[PBEsol] Al4Ni4CoTi(010) surface [Cm], film thickness 4.1 Å: DOS near EF (about ±0.2 eV) = 0.740 states/eV per atom
[PBEsol] Ca2N2I(010) surface [C2/c], film thickness 4.1 Å: DOS near EF (about ±0.2 eV) = 0.481 states/eV per atom
[PBEsol] AlNb4GeC2(11-20) surface [P-6m2], film thickness 7.9 Å: DOS near EF (about ±0.2 eV) = 0.636 states/eV per atom
[HSE06] La2Sb(101) surface [P4/nmm], film thickness 16.4 Å: DOS near EF (about ±0.2 eV) = 0.922 states/eV per atom
[MS1] InRuSc(10-10) surface [P-62m], film thickness 10.9 Å: DOS near EF (about ±0.2 eV) = 0.676 states/eV per atom
[HISS] V2Nb4C3, (10-10) slab, ~9 Å slab cut parallel to {11-20} of the hexagonal parent structure, with Ta occupying the outermost Nb sites: DOS near EF (about ±0.2 eV) = 0.274 states/eV per atom, near-EF spin polarization = -13.61 %, largest local spin magnetic moment μ_spin = 1.539 μ_B
[PBEsol] Cd3Zr [Pm-3m]: DOS near EF (about ±0.2 eV) = 0.801 states/eV per atom, Fermi velocity averaged over the Fermi surface = 3.911 10⁵ m/s
[SG4] Ni2CoMo2Si4 [P-3m1]: DOS near EF (about ±0.2 eV) = 0.940 states/eV per atom
[HSE06] BaCaIrGa [R3m], (11-20) surface, 6.5 Å film: DOS near EF (about ±0.2 eV) = 0.656 states/eV per atom
[vdW-DF2] Y2TeS(11-20) surface [P6_3/mmc], film thickness 6.0 Å: DOS near EF (about ±0.2 eV) = 0.675 states/eV per atom
[PBEsol] Sc3RhGaAl2Sn2, (010) film, about 12 Å thick ({10-10} on the underlying hexagonal axes), with Zr for the outermost Sc: DOS near EF (about ±0.2 eV) = 0.320 states/eV per atom
[LDA] Mo4NbTa2Ti(11-20) surface [R-3m], film thickness 11.3 Å: DOS near EF (about ±0.2 eV) = 0.944 states/eV per atom
[rev-vdW-DF2] Ir2LaB2C [I4/mmm]: DOS near EF (about ±0.2 eV) = 0.409 states/eV per atom
[MGGAC] NbNi4 [Imma]: DOS near EF (about ±0.2 eV) = 0.475 states/eV per atom
[HSE06] Al4RhIr(010) surface [C2/m], film thickness 5.4 Å (remark: doubtful): DOS near EF (about ±0.2 eV) = 0.461 states/eV per atom
[HSE06] purple plague (gold dialuminide): DOS near EF (about ±0.2 eV) = 0.266 states/eV per atom, Fermi velocity averaged over the Fermi surface = 12.45 10⁵ m/s
[LDA] VS [P-6m2]: DOS near EF (about ±0.2 eV) = 0.709 states/eV per atom, Fermi velocity averaged over the Fermi surface = 3.651 10⁵ m/s
[HLE17] PdTeSe(010) surface [P2_1/m], film thickness 7.8 Å: DOS near EF (about ±0.2 eV) = 0.585 states/eV per atom
[rev-vdW-DF2] ZrHfCTe(11-20) surface [P-3m1], film thickness 5.2 Å: DOS near EF (about ±0.2 eV) = 0.642 states/eV per atom
[HISS] Pt3Ti(100) surface [I4/mmm], film thickness 9.7 Å: DOS near EF (about ±0.2 eV) = 0.417 states/eV per atom
[PBEsol] AuMn2C(11-20) surface [R-3m], film thickness 8.6 Å: DOS near EF (about ±0.2 eV) = 0.628 states/eV per atom, near-EF spin polarization = -26.29 %, largest local spin magnetic moment μ_spin = 2.607 μ_B
[PBEsol] CuCo6Ti5(001) surface [Immm], film thickness 12.1 Å: DOS near EF (about ±0.2 eV) = 0.812 states/eV per atom
[MS-PBEl] Al3NbTi2(100) surface [Cmmm], film thickness 9.9 Å: DOS near EF (about ±0.2 eV) = 0.722 states/eV per atom
[HISS] Cu4PdY5(110) surface [P4/mmm], film thickness 9.7 Å: DOS near EF (about ±0.2 eV) = 0.647 states/eV per atom